Computed values

- Na2CoGaO4 in P-3m1: SevenNet-0 (machine-learned potential) lowest optical phonon at the zone centre (negative if imaginary) 52.80 cm⁻¹
- ordered Sn0.5Si0.5O2 in R-3m: SevenNet-0 (machine-learned potential) lowest optical phonon at the zone centre (negative if imaginary) -111.7 cm⁻¹
- NiSb2 in Pnnm, +1.6% biaxial strain in the (010) plane: DFT (PBEsol) lowest optical phonon at the zone centre (negative if imaginary) 82.55 cm⁻¹
- TiCo2Hg in Fm-3m, keeping the TiCo2Sn lattice: PET-OMat-S (machine-learned potential) lowest optical phonon at the zone centre (negative if imaginary) 169.3 cm⁻¹
- Be2RuPt in P4/mmm: PET-OMAD-S (machine-learned potential) lowest optical phonon at the zone centre (negative if imaginary) 110.8 cm⁻¹
- NiCu2 in Fm-3m: DFT (PBEsol) lowest optical phonon at the zone centre (negative if imaginary) 190.8 cm⁻¹
- FeIrPd2 in Fm-3m: MACE-MPA-0 (machine-learned potential) lowest optical phonon at the zone centre (negative if imaginary) 94.73 cm⁻¹
- Pb4AlGa3Si4H4 in P3m1: MACE-MPA-0 (machine-learned potential) (remark: doubtful: it relaxed to a cell whose proportions differ from the given one's by over 8%) lowest optical phonon at the zone centre (negative if imaginary) 37.72 cm⁻¹